DFT results

formula  theory  remark  activation barrier from the adsorbed reactant [eV]  energy of the transition state relative to the gas-phase reactant [eV]
cyclo[CH(SiI$_3$)CHCHCHCH]* dissociation to (Cp)* and SiI$_3$* over Si-terminated C49 TiSi$_2$(021) (indexed with a < c < b)  r²SCAN+rVV10//rev-vdW-DF2  the same calculation in rev-vdW-DF2 missed its lab check  1.25  -0.28
Al–Br bond cleavage in Al(N(CH$_3$)$_2$)Br$_2$* to give Al(N(CH$_3$)$_2$)Br* and Br* on the Al-terminated γ-TiAl(110) surface  RPBE//rev-vdW-DF2  -  0.14  -1.21